Simulation summary

1. YCaSi2 (space group Amm2): BEEF-vdW heat of formation -0.63 eV atom⁻¹